[SCAN] AlIn3P4 (R3m, no. 160) (remark: doubtful: it includes the strain energy of another functional's geometry): formation energy per atom = -0.41 eV per atom